We ran r2SCAN + spin-orbit coupling on iridarsenite (iridium diarsenide) (remark: The undoped crystal's own electrons and holes change the coefficient by 10 μV/K or more up to 10¹⁸ per cm³ at 900 K, and the second set's often at heavier doping and lower temperature too. Those values hang on the gap, and on giving electrons and holes the same relaxation time. r2SCAN usually makes a gap too narrow. HSE06 gives these bands a gap of 1.28 eV) and found that its undoped carriers of each sign (600 K) is 2.3e+16 per cm³ and its undoped carriers of each sign (900 K) is 9.8e+17 per cm³.
We ran r2SCAN + spin-orbit coupling on ordered AlAs₀.₅P₀.₅ (#115) and found that its undoped carriers of each sign (900 K) is 3.9e+15 per cm³.
We ran r2SCAN + spin-orbit coupling on Pt3Si (C2/m) (remark: The undoped crystal's own electrons and holes change the coefficient by 10 μV/K or more up to 10²¹ per cm³ at 300 K, up to 10²¹ at 600 K and up to 10²¹ at 900 K, and the second set's often at heavier doping and lower temperature too. Those values hang on the overlap, and on giving electrons and holes the same relaxation time) and found that its undoped carriers of each sign (300 K) is 5.2e+20 per cm³, its undoped carriers of each sign (600 K) is 6.3e+20 per cm³ and its undoped carriers of each sign (900 K) is 8.3e+20 per cm³.
We ran r2SCAN + spin-orbit coupling on Ta₂Ru₃Sn₂ (#160) (remark: The undoped crystal's own electrons and holes change the coefficient by 10 μV/K or more up to 10¹⁹ per cm³ at 600 K and up to 10¹⁹ at 900 K, and the second set's often at heavier doping and lower temperature too. Those values hang on the gap, and on giving electrons and holes the same relaxation time. HSE06 gives these bands a gap of 0.84 eV) and found that its undoped carriers of each sign (300 K) is 2.6e+15 per cm³, its undoped carriers of each sign (600 K) is 8.1e+17 per cm³ and its undoped carriers of each sign (900 K) is 8.7e+18 per cm³.
We ran HSE06 + spin-orbit coupling on BaP₁₀ (#36) and found that its undoped carriers of each sign (900 K) is 2.7e+15 per cm³.
When TaMoN (#129) is calculated with r2SCAN + spin-orbit coupling (remark: The undoped crystal's own electrons and holes change the coefficient by 10 μV/K or more up to 10²¹ per cm³ at 300 K, up to 10²¹ at 600 K and up to 10²¹ at 900 K, and the second set's often at heavier doping and lower temperature too. Those values hang on the overlap, and on giving electrons and holes the same relaxation time. r2SCAN can close a real gap. HSE06 gives these bands no gap), the undoped carriers of each sign (300 K) is 5.4e+21 per cm³, the undoped carriers of each sign (600 K) is 5.5e+21 per cm³ and the undoped carriers of each sign (900 K) is 5.5e+21 per cm³.
We ran r2SCAN + spin-orbit coupling on ordered Hg₀.₄Cd₀.₆Se₀.₂S₀.₈ (#119) (remark: The undoped crystal's own electrons and holes change the coefficient by 10 μV/K or more up to 10¹⁸ per cm³ at 600 K and up to 10¹⁹ at 900 K, and the second set's often at heavier doping and lower temperature too. Those values, of which some even have their sign reversed, hang on the gap, and on giving electrons and holes the same relaxation time. r2SCAN usually makes a gap too narrow. HSE06 gives these bands a gap of 0.99 eV) and found that its undoped carriers of each sign (300 K) is 3.5e+14 per cm³, its undoped carriers of each sign (600 K) is 1.5e+17 per cm³ and its undoped carriers of each sign (900 K) is 1.4e+18 per cm³.
We ran HSE06 + spin-orbit coupling on Sr₃Ga₂P₄ (#15) and found that its undoped carriers of each sign (900 K) is 1.3e+15 per cm³.
When Ag2InAlSe4 (I-4) is calculated with r2SCAN + spin-orbit coupling (remark: The undoped crystal's own electrons and holes change the coefficient by 10 μV/K or more up to 10¹⁸ per cm³ at 900 K, and the second set's often at heavier doping and lower temperature too. Those values hang on the gap, and on giving electrons and holes the same relaxation time. r2SCAN usually makes a gap too narrow. HSE06 gives these bands a gap of 1.57 eV), the undoped carriers of each sign (600 K) is 1.2e+15 per cm³ and the undoped carriers of each sign (900 K) is 7.5e+16 per cm³.
We ran r2SCAN + spin-orbit coupling on Ga₃AsSe₃ (#8) (remark: The undoped crystal's own electrons and holes change the coefficient by 10 μV/K or more up to 10¹⁸ per cm³ at 900 K, and the second set's often at heavier doping and lower temperature too. Those values hang on the gap, and on giving electrons and holes the same relaxation time. r2SCAN usually makes a gap too narrow. HSE06 gives these bands a gap of 1.31 eV) and found that its undoped carriers of each sign (600 K) is 1.2e+16 per cm³ and its undoped carriers of each sign (900 K) is 3.2e+17 per cm³.
When Tl6TeO12 (R-3) is calculated with HSE06 + spin-orbit coupling, the undoped carriers of each sign (600 K) is 3.3e+16 per cm³ and the undoped carriers of each sign (900 K) is 8.6e+17 per cm³.
When TlBSe3 (Cc) is calculated with r2SCAN + spin-orbit coupling (remark: The undoped crystal's own electrons and holes change the coefficient by 10 μV/K or more up to 10¹⁸ per cm³ at 900 K, and the second set's often at heavier doping and lower temperature too. Those values hang on the gap, and on giving electrons and holes the same relaxation time. r2SCAN usually makes a gap too narrow. HSE06 gives these bands a gap of 1.56 eV), the undoped carriers of each sign (600 K) is 2.2e+15 per cm³ and the undoped carriers of each sign (900 K) is 1.5e+17 per cm³.
When lead telluride (#194) is calculated with r2SCAN + spin-orbit coupling (remark: The undoped crystal's own electrons and holes change the coefficient by 10 μV/K or more up to 10²⁰ per cm³ at 300 K, up to 10²¹ at 600 K and up to 10²¹ at 900 K, and the second set's often at heavier doping and lower temperature too. Those values hang on the overlap, and on giving electrons and holes the same relaxation time. r2SCAN can close a real gap. HSE06 gives these bands no gap), the undoped carriers of each sign (300 K) is 3.1e+19 per cm³, the undoped carriers of each sign (600 K) is 6.1e+19 per cm³ and the undoped carriers of each sign (900 K) is 1.1e+20 per cm³.
When Bi4Te3Se3 (Cm) is calculated with HSE06 + spin-orbit coupling, the undoped carriers of each sign (300 K) is 1.5e+17 per cm³, the undoped carriers of each sign (600 K) is 3.8e+18 per cm³ and the undoped carriers of each sign (900 K) is 1.5e+19 per cm³.
When ScSb3S6 (P21/m) is calculated with r2SCAN + spin-orbit coupling (remark: The undoped crystal's own electrons and holes change the coefficient by 10 μV/K or more up to 10¹⁸ per cm³ at 900 K, and the second set's often at heavier doping and lower temperature too. Those values hang on the gap, and on giving electrons and holes the same relaxation time. r2SCAN usually makes a gap too narrow. HSE06 gives these bands a gap of 1.38 eV), the undoped carriers of each sign (600 K) is 9.3e+15 per cm³ and the undoped carriers of each sign (900 K) is 3.8e+17 per cm³.
When RuPS (#14) is calculated with HSE06 + spin-orbit coupling, the undoped carriers of each sign (600 K) is 1.2e+15 per cm³ and the undoped carriers of each sign (900 K) is 1.4e+17 per cm³.
We ran HSE06 + spin-orbit coupling on ordered MoTe₁.₅Se₀.₅ (#156) and found that its undoped carriers of each sign (600 K) is 1.6e+16 per cm³ and its undoped carriers of each sign (900 K) is 6.8e+17 per cm³.
We ran HSE06 + spin-orbit coupling on Nb2NiSe2S4 (C2/m) and found that its undoped carriers of each sign (300 K) is 6.4e+20 per cm³, its undoped carriers of each sign (600 K) is 6.6e+20 per cm³ and its undoped carriers of each sign (900 K) is 6.8e+20 per cm³.
When CaZnSbF (#129) is calculated with HSE06 + spin-orbit coupling, the undoped carriers of each sign (600 K) is 2.4e+16 per cm³ and the undoped carriers of each sign (900 K) is 5.7e+17 per cm³.
We ran r2SCAN + spin-orbit coupling on RbC8 (Fddd) (remark: The undoped crystal's own electrons and holes change the coefficient by 10 μV/K or more up to 10²¹ per cm³ at 300 K, up to 10²¹ at 600 K and up to 10²¹ at 900 K, and the second set's often at heavier doping and lower temperature too. Those values, of which some even have their sign reversed, hang on the overlap, and on giving electrons and holes the same relaxation time. r2SCAN can close a real gap. HSE06 gives these bands no gap) and found that its undoped carriers of each sign (300 K) is 3.3e+21 per cm³, its undoped carriers of each sign (600 K) is 3.3e+21 per cm³ and its undoped carriers of each sign (900 K) is 3.4e+21 per cm³.
We ran r2SCAN + spin-orbit coupling on CdZnTe2 (Cm) and found that its undoped carriers of each sign (600 K) is 9.1e+13 per cm³ and its undoped carriers of each sign (900 K) is 9.3e+15 per cm³.
We ran r2SCAN + spin-orbit coupling on rock-salt cadmium oxide (remark: The undoped crystal's own electrons and holes change the coefficient by 10 μV/K or more up to 10¹⁹ per cm³ at 300 K, up to 10²⁰ at 600 K and up to 10²¹ at 900 K, and the second set's often at heavier doping and lower temperature too. Those values, of which some even have their sign reversed, hang on the gap, and on giving electrons and holes the same relaxation time. r2SCAN usually makes a gap too narrow. HSE06 gives these bands a gap of 0.88 eV) and found that its undoped carriers of each sign (300 K) is 3.1e+18 per cm³, its undoped carriers of each sign (600 K) is 1.7e+19 per cm³ and its undoped carriers of each sign (900 K) is 4e+19 per cm³.
We ran HSE06 + spin-orbit coupling on CaMgSn (#62) and found that its undoped carriers of each sign (300 K) is 4e+19 per cm³, its undoped carriers of each sign (600 K) is 6.4e+19 per cm³ and its undoped carriers of each sign (900 K) is 1e+20 per cm³.
When AgIn₃As₂S₂ (#115) is calculated with HSE06 + spin-orbit coupling, the undoped carriers of each sign (600 K) is 1.6e+16 per cm³ and the undoped carriers of each sign (900 K) is 3.1e+17 per cm³.
We ran r2SCAN + spin-orbit coupling on ScCu₄In (#216) (remark: The undoped crystal's own electrons and holes change the coefficient by 10 μV/K or more up to 10²¹ per cm³ at 300 K, up to 10²¹ at 600 K and up to 10²¹ at 900 K, and the second set's often at heavier doping and lower temperature too. Those values hang on the overlap, and on giving electrons and holes the same relaxation time. r2SCAN can close a real gap. HSE06 gives these bands no gap) and found that its undoped carriers of each sign (300 K) is 1.8e+20 per cm³, its undoped carriers of each sign (600 K) is 2.3e+20 per cm³ and its undoped carriers of each sign (900 K) is 3.2e+20 per cm³.
When BaRu₂Ge₂ (#70) is calculated with r2SCAN + spin-orbit coupling (remark: The undoped crystal's own electrons and holes change the coefficient by 10 μV/K or more up to 10²¹ per cm³ at 300 K, up to 10²¹ at 600 K and up to 10²¹ at 900 K, and the second set's often at heavier doping and lower temperature too. Those values hang on the overlap, and on giving electrons and holes the same relaxation time. HSE06 gives these bands no gap), the undoped carriers of each sign (300 K) is 5e+20 per cm³, the undoped carriers of each sign (600 K) is 6.2e+20 per cm³ and the undoped carriers of each sign (900 K) is 8e+20 per cm³.
We ran r2SCAN + spin-orbit coupling on AgPdRhO₄ (#74) (remark: The undoped crystal's own electrons and holes change the coefficient by 10 μV/K or more up to 10¹⁸ per cm³ at 300 K, up to 10²⁰ at 600 K and up to 10²¹ at 900 K, and the second set's often at heavier doping and lower temperature too. Those values, of which some even have their sign reversed, hang on the gap, and on giving electrons and holes the same relaxation time. r2SCAN usually makes a gap too narrow. HSE06 gives these bands a gap of 1.21 eV) and found that its undoped carriers of each sign (300 K) is 3.5e+17 per cm³, its undoped carriers of each sign (600 K) is 1.8e+19 per cm³ and its undoped carriers of each sign (900 K) is 1.1e+20 per cm³.
We ran r2SCAN + spin-orbit coupling on ordered Sn₀.₂₅Ge₀.₅Si₀.₂₅ (#122) (remark: The undoped crystal's own electrons and holes change the coefficient by 10 μV/K or more up to 10¹⁸ per cm³ at 600 K and up to 10¹⁹ at 900 K, and the second set's often at heavier doping and lower temperature too. Those values, of which some even have their sign reversed, hang on the gap, and on giving electrons and holes the same relaxation time. r2SCAN usually makes a gap too narrow. HSE06 gives these bands a gap of 0.92 eV) and found that its undoped carriers of each sign (300 K) is 1.2e+14 per cm³, its undoped carriers of each sign (600 K) is 1.3e+17 per cm³ and its undoped carriers of each sign (900 K) is 1.9e+18 per cm³.
When Nb₃S₅ (#1) is calculated with r2SCAN + spin-orbit coupling (remark: The undoped crystal's own electrons and holes change the coefficient by 10 μV/K or more up to 10²⁰ per cm³ at 300 K, up to 10²⁰ at 600 K and up to 10²⁰ at 900 K, and the second set's often at heavier doping and lower temperature too. Those values hang on the overlap, and on giving electrons and holes the same relaxation time. r2SCAN can close a real gap. HSE06 gives these bands no gap), the undoped carriers of each sign (300 K) is 8.1e+19 per cm³, the undoped carriers of each sign (600 K) is 1.8e+20 per cm³ and the undoped carriers of each sign (900 K) is 3.1e+20 per cm³.
We ran r2SCAN + spin-orbit coupling on InSb₃S₆ (#11) (remark: The undoped crystal's own electrons and holes change the coefficient by 10 μV/K or more up to 10¹⁸ per cm³ at 900 K, and the second set's often at heavier doping and lower temperature too. Those values hang on the gap, and on giving electrons and holes the same relaxation time. r2SCAN usually makes a gap too narrow. HSE06 gives these bands a gap of 1.72 eV) and found that its undoped carriers of each sign (900 K) is 7.8e+16 per cm³.
When beta1-Cu₃Al (#225) is calculated with r2SCAN + spin-orbit coupling (remark: The undoped crystal's own electrons and holes change the coefficient by 10 μV/K or more up to 10²¹ per cm³ at 300 K, up to 10²¹ at 600 K and up to 10²¹ at 900 K, and the second set's often at heavier doping and lower temperature too. Those values hang on the overlap, and on giving electrons and holes the same relaxation time. r2SCAN can close a real gap), the undoped carriers of each sign (300 K) is 1.8e+22 per cm³, the undoped carriers of each sign (600 K) is 1.8e+22 per cm³ and the undoped carriers of each sign (900 K) is 1.8e+22 per cm³.
When AuInTe2 (I-42m) is calculated with r2SCAN + spin-orbit coupling, the undoped carriers of each sign (900 K) is 2.9e+16 per cm³.